formula  symmetry  functional  remark  hole conductivity effective mass (directional harmonic mean) [m0]
C10O10Mn2  C2/c  r2SCAN+rVV10  doubtful  8.738